Calculated properties

tetragonal Gd2Ge2O7 (gadolinium pyrogermanate) in P4_12_12, tetragonal, 155Gd Mössbauer resonance by r²SCAN → Gd isomer shift relative to the SmPd3 source 0.53 mm/s, eQV_zz(Gd) 6.13 mm/s, electric field gradient Vzz at Gd 13.9 ×10²¹ V/m², electric field gradient asymmetry η at the gadolinium nucleus 0.96
monoclinic GdI6LiNa2 in C2, monoclinic, 155Gd Mössbauer resonance by r²SCAN+rVV10 → Gd isomer shift relative to the SmPd3 source 0.53 mm/s, eQV_zz(Gd) -0.59 mm/s, electric field gradient Vzz at Gd -1.35 ×10²¹ V/m², electric field gradient asymmetry η at the gadolinium nucleus 0.21